DFT results

InGaZnO4 in a low-density amorphous state at 5.24 g/cm³, Zn atom (bonded to 4 O; 3.50 Å from the defect) at interstitial H (charge -1; as H on metal; nearest metals Zn at 1.8 Å, In at 1.9 Å, In at 2.8 Å, Ga at 2.8 Å and In at 3.1 Å) | LAK on r2SCAN geometries (remark: such values missed their lab check; a learned potential made the glass; usually not the lowest form at this charge) | ⁶⁷Zn NQCC (C_Q) 19.8 MHz
single Mn adatom on clean GaN(10-10) | rev-vdW-DF2 (remark: the same calculation in r2SCAN+rVV10 missed its lab check on metal adatoms) | Ead, free-atom reference (negative for exothermic adsorption) -2.327 eV
Si0.5Ge0.5(100) with 6.5 O atoms per nm² adsorbed onto its 2×1 phase of doubly H-occupied dimers (one H on each atom), removal of one surface atom as SiO(g), lateral cell area of 1.23 nm² | rev-vdW-DF2//r2SCAN+rVV10 (remark: not checked against measurements; a rebuilt layer, which a real surface needn't reach; an upper bound; one random arrangement of the alloy) | energy cost of removal at the easiest site found, with any ligands abstracted from the surface 3.60 eV
OH-terminated α-cristobalite SiO2(101), 4.9 single SiOH/nm², reaction O-H* + W(NtBu)2(NMe2)2 → O-W(NtBu)2(NMe2)* + HNMe2 (first ligand exchange), 1.63 nm² slab cell | transition-state theory on ωB97M-V//r2SCAN+rVV10 (remark: r2SCAN+rVV10 missed its lab check on barriers) | log10 of the rate constant in s⁻¹ from the adsorbed state at 100 °C 11.1 | log10 of the rate constant in s⁻¹ from the adsorbed state at 200 °C 11.5 | log10 of the rate constant in s⁻¹ from the adsorbed state at 300 °C 11.7 | log10 of the rate constant in s⁻¹ from the adsorbed state at 400 °C 11.9
a shorted capacitor of polar (Pca21) Hf0.5Zr0.5O2 (001) between TaN(001) electrodes, 8 cation planes thick, ordered alloy, rock-salt TaN strained to fit the film, abrupt single-domain model, polarization counted from cubic fluorite, at the interface that the polarization points toward | r2SCAN+rVV10 (remark: not checked against measurements; the electrode is strained by up to 6.9%) | d_int (last cation plane of the film to first plane of the electrode) 2.41 angstrom | buckling of the first electrode layer 0.41 angstrom | Q_Bader/A of the electrode's nearer half -0.60 e/nm² | average Bader charge of the film's outermost O atoms -1.34 e | height of the film's outermost O atom relative to its last cation plane 0.53 angstrom
[Ru(C2H7NO)(H2O)4]3+ + C2H7NO = [Ru(C2H7NO)2(H2O)2]3+ + 2 H2O (aqueous), ligand, in any protonation state: ethanolamine | ωB97M-V/C-PCM//B3LYP-D4 with no outer waters (remark: the same calculation in ωB97M-V/SMD missed its lab check) | lg K for complex formation at 25 °C 18.4
amorphous In2O3, O atom (neighbours In at 2.04 Å (which has 6 O), In at 2.05 Å (5 O), In at 2.09 Å (5 O); 2.89 Å from the defect) at an O vacancy holding one H (charge +1; as H on metal; the missing O was bonded to 4 In; nearest metals In at 1.8 Å, In at 2.6 Å, In at 2.6 Å, In at 3.6 Å and In at 3.6 Å) | r2SCAN (remark: such values missed their lab check; a learned potential made the glass; includes a lasting rearrangement of the glass) | ¹⁷O NMR quadrupolar coupling parameter C_Q 4.67 MHz | quadrupolar asymmetry 0.28
clean α-Al2O3(0001), reaction Al(Me2amd)* + H(Me2amd)(g) → Al(Me2amd)2* + H* (on O) (Me2amd = N,N'-dimethylacetamidinate) at a top Al atom (originally bonded to 3 O), lateral cell area of 1.37 nm² | ωB97M-V//r2SCAN+rVV10 (remark: not checked against measurements; a state may be metastable) | ΔE_rxn for the ligand-uptake step -2.96 eV
C (Fd-3m), Ba on C's site, with the pure elements as reservoirs | HSE06 (remark: not converged with the cell's size; not checked against measurements) | defect formation energy E^f for a mid-gap Fermi level 24.33 eV | stable charge state q at midgap EF 0.00 e | formation energy in the +2 charge state with the Fermi level at the valence band maximum 21.34 eV | formation energy in the 0 charge state with the Fermi level at the valence band maximum 24.33 eV | formation energy in the -1 charge state with the Fermi level at the valence band maximum 27.92 eV | formation energy in the -2 charge state with the Fermi level at the valence band maximum 32.01 eV
monoclinic HfO2 (P21/c), Pd on Hf's site, net spin 1 μB at charge -3 and 0 μB at charge -4 | HSE06 (remark: it has rearranged away from the named sites; a lower electronic state was found; one vibration describes it poorly; such values missed their lab check) | Huang–Rhys factor on the q = -3 potential energy surface, starting from the q = -4 structure 82 | effective mode energy in charge state -3, one-dimensional -3/-4 configuration coordinate 21 meV | Huang–Rhys factor on the q = -4 potential energy surface, starting from the q = -3 structure 77 | effective mode energy in charge state -4, one-dimensional -3/-4 configuration coordinate 22 meV
amorphous InGaZnO_x (In/Ga/Zn molar ratio 1/2/1), O atom (bonded to 1 In and 2 Ga at 1.84 to 2.19 Å), non-defective cell, melt-quench realization 3 | LAK on r2SCAN geometries (remark: such values missed their lab check; a learned potential made the glass) | ¹⁷O NMR quadrupolar coupling parameter C_Q 5.13 MHz
wurtzite Al0.67Sc0.33N with Mg on 2.08% of the cation sites and Hf on 2.08% of the cation sites, stress-free, one quasi-random Al30Sc16HfMgN48 cell, single domain | r2SCAN+rVV10 | clamped-ion e33 -0.50 C m⁻² | internal-strain term of e33 3.12 C m⁻² | C33 at fixed internal atomic coordinates 357 GPa
silicon dangling bond back-bonded to three carbon atoms near the interface of Al2O3 with the (0001) face of 4H-SiC, 0.8 Å into the 4H-SiC from interface 1, the Si face, (0001), of 4H-SiC against Al2O3, total charge 0, reaction: Si• + H2O → Si-OH + H | RPBE (remark: one path at one site in one model; an end point may not be fully relaxed; the path dips below its end; not checked against measurements) | ΔE_rxn -0.24 eV
methyl-terminated OSG (SiCOH) with Me/Si ≈ 0.67 (Si27C18O45H54 cell), reaction Si-CH3 + NH3 → Si-NH2 + CH4 of one molecule with one Si-CH3 bond, one site picked for a low-lying TS, d(Si–C) = 1.83 Å, attacked Si bound to 3 O + 1 C, leaving C to 3 H + 1 Si, ∠Si–C–X = 110°, 110°, 113° | r2SCAN on r2SCAN+rVV10 geometries (remark: not checked against measurements; the glass is a bond-switching model) | ΔE(free molecule + empty glass → pre-reaction complex) 0.53 eV
elementary step C2H5* → CH3CH* + H* on the Si-terminated (210) surface of TiSi (cell with b < c < a) | rev-vdW-DF2 (remark: the barrier may be too low, as DFT didn't follow the whole path) | r(C···H) of the scissile bond in the transition structure 1.62 angstrom | rigid-slab imaginary frequency at the first-order saddle point, given as a positive number 590 1/cm | net Bader charge of the adsorbate at the transition state -1.29 e | ZPE correction to Ea,fwd -0.17 eV
BuPO3H2 adsorbed on amorphous Si2N2O with 1.7 NH2, 3.4 OH and 3.4 NH per nm², coverage 0.85 per nm², intact | rev-vdW-DF2//r2SCAN+rVV10 (remark: not checked against measurements; one small patch, and a learned potential made the glass; the surface is metastable, as it has a lower form) | E_slab+ads − E_slab − E_ads,free -1.49 eV